| compound | space group | system | functional | remark | result |
|---|---|---|---|---|---|
| tetragonal Mo1 N1 Ti1 | I-4m2 | - | PBE | - | DOS near E_F (about ±0.2 eV) 0.520 states/eV per atom |
| PbSi3C2Ge2 | Cmm2 | -3% uniaxial strain along [001], other dimensions held | r2SCAN+rVV10 | - | DOS near E_F (about ±0.2 eV) 0.243 states/eV per atom |
| monoclinic Au1 Mn1 Zr1 | C2/m | -2% (010) biaxial strain | PBEsol | - | DOS near E_F (about ±0.2 eV) 0.864 states/eV per atom; DOS spin polarization near E_F 0.97 %; maximum site-projected spin moment 3.119 Bohr magnetons; ΔE vs. the undeformed cell 5.478 meV/atom; average in-plane stress (tensile positive) -2.171 GPa |
| trigonal Au1 Hf3 Zn2 | P-3m1 | ε_[0001] = +1%, uniaxial | PBEsol | - | DOS near E_F (about ±0.2 eV) 0.938 states/eV per atom; ΔE vs. the undeformed cell 0.603 meV/atom; stress along the uniaxial loading direction (positive for tension) 1.315 GPa |
| monoclinic C4 Nb2 Ta1 Ti1 | P2/m | +3.6% strain along the [010] axis, no transverse cell relaxation | PBEsol | - | DOS near E_F (about ±0.2 eV) 0.356 states/eV per atom; ΔE vs. the undeformed cell 24.00 meV/atom; stress along the uniaxial loading direction (positive for tension) 18.82 GPa |
| tetragonal Ca1 Cu1 S2 | P4/mmm | - | r2SCAN | doubtful | DOS near E_F (about ±0.2 eV) 0.243 states/eV per atom; mean Fermi velocity ⟨v_F⟩ 7.296 10⁵ m/s |
| rock-salt InTe | - | - | r2SCAN | - | DOS near E_F (about ±0.2 eV) 0.469 states/eV per atom; mean Fermi velocity ⟨v_F⟩ 9.651 10⁵ m/s |
| CoPdSi2 | P21 | -3% biaxial strain in the (001) plane | PBE+rVV10L | - | DOS near E_F (about ±0.2 eV) 0.399 states/eV per atom |
| orthorhombic Hf1 Si4 Ta2 Ti1 | Pmm2 | - | revTPSS | - | DOS near E_F (about ±0.2 eV) 0.404 states/eV per atom |
| hexagonal Sn1 Ti2 | P63/mmc | - | revPBE | doubtful | DOS near E_F (about ±0.2 eV) 0.534 states/eV per atom |
| rhombohedral Bi1 La2 O6 Ru1 | R3 | 7.5 GPa | vdW-DF-C09 | - | DOS near E_F (about ±0.2 eV) 0.347 states/eV per atom; DOS spin polarization near E_F -87.67 %; maximum site-projected spin moment 0.716 Bohr magnetons |
| hexagonal Au1 Ce1 Sn1 | P63mc | - | RPBE | - | DOS near E_F (about ±0.2 eV) 2.378 states/eV per atom; DOS spin polarization near E_F 95.37 %; maximum site-projected spin moment 0.777 Bohr magnetons |